Computed values

[DFT-r2SCAN] a-InGaZnO₄ at a low density of 4.75 g/cm³, Ga atom (bonded to 4 O; 3.39 Å from the defect) at an O vacancy holding one H (charge -1; as H on metal; the missing O was bonded to 1 Ga and 2 Zn; nearest metals Ga at 1.8 Å, Zn at 2.3 Å, Zn at 2.7 Å, In at 3.1 Å and Ga at 3.8 Å) (remark: not checked against measurements; a learned potential made the glass; metals trap two of the electrons, and in HSE06 such forms are almost never as stable as charge +1; without the cell's charged background, about 0.2 eV higher per unit of positive charge; with the core hole its sign may differ): initial-state Ga 1s core-level binding energy shift relative to the Ga average in the defect-free film = -0.19 eV, defect-induced initial-state shift in the Ga 1s binding energy of the same atom = -0.85 eV
[DFT-r2SCAN] a-Ga₂O₃, Ga atom (bonded to 4 O; 3.82 Å from the defect) at interstitial H (charge -1; as a hydroxyl; nearest metals Ga at 2.6 Å, Ga at 2.6 Å, Ga at 2.8 Å, Ga at 2.9 Å and Ga at 3.1 Å) (remark: not checked against measurements; a learned potential made the glass; metals trap two of the electrons, and in HSE06 such forms are almost never as stable as charge +1; includes a lasting rearrangement of the glass; without the cell's charged background, about 0.2 eV higher per unit of positive charge; with the core hole its sign may differ): initial-state Ga 1s core-level binding energy shift relative to the Ga average in the defect-free film = -0.20 eV, defect-induced initial-state shift in the Ga 1s binding energy of the same atom = 0.13 eV
[DFT-r2SCAN] a-InGaO (In:Ga = 1:1), Ga atom (bonded to 5 O; 3.53 Å from the defect) at interstitial H (charge -1; as H on metal; nearest metals In at 1.9 Å, In at 2.0 Å, Ga at 2.6 Å, In at 2.9 Å and Ga at 3.4 Å) (remark: not checked against measurements; a learned potential made the glass; usually not the lowest form at this charge; includes a lasting rearrangement of the glass; without the cell's charged background, about 0.2 eV higher per unit of positive charge; with the core hole its sign may differ): initial-state Ga 1s core-level binding energy shift relative to the Ga average in the defect-free film = 0.22 eV, defect-induced initial-state shift in the Ga 1s binding energy of the same atom = 0.11 eV
[DFT-r2SCAN] amorphous mixed oxide of indium, gallium and zinc in the atomic proportions 1:2:1, Ga atom (bonded to 4 O; 2.92 Å from the defect) at an O vacancy holding two H (charge 0; as two H on metals; the missing O was bonded to 1 In, 2 Ga and 1 Zn; nearest metals Zn at 1.9 Å, Ga at 2.0 Å, In at 2.2 Å, Ga at 3.0 Å and Ga at 3.2 Å) (remark: not checked against measurements; a learned potential made the glass; includes a lasting rearrangement of the glass; with the core hole its sign may differ): initial-state Ga 1s core-level binding energy shift relative to the Ga average in the defect-free film = -0.30 eV, defect-induced initial-state shift in the Ga 1s binding energy of the same atom = -0.11 eV
[DFT-r2SCAN] a-GaZnO (Ga:Zn = 1:2), Ga atom (bonded to 4 O; 3.85 Å from the defect) at an O vacancy (charge 0; the missing O was bonded to 1 Ga and 2 Zn; nearest metals Ga at 1.5 Å, Zn at 1.6 Å, Zn at 2.0 Å, Ga at 3.1 Å and Zn at 3.6 Å) (remark: not checked against measurements; a learned potential made the glass; with the core hole its sign may differ): initial-state Ga 1s core-level binding energy shift relative to the Ga average in the defect-free film = -0.01 eV, defect-induced initial-state shift in the Ga 1s binding energy of the same atom = 0.07 eV
[DFT-r2SCAN] amorphous mixed oxide of indium, gallium and zinc in the atomic proportions 1:3:2, Ga atom (bonded to 4 O; 3.58 Å from the defect) at interstitial H (charge -1; as H on metal; nearest metals In at 1.8 Å, Zn at 2.2 Å, Zn at 2.9 Å, Zn at 2.9 Å and Ga at 3.1 Å) (remark: not checked against measurements; a learned potential made the glass; usually not the lowest form at this charge; includes a lasting rearrangement of the glass; without the cell's charged background, about 0.2 eV higher per unit of positive charge; with the core hole its sign may differ): initial-state Ga 1s core-level binding energy shift relative to the Ga average in the defect-free film = 0.07 eV, defect-induced initial-state shift in the Ga 1s binding energy of the same atom = 0.05 eV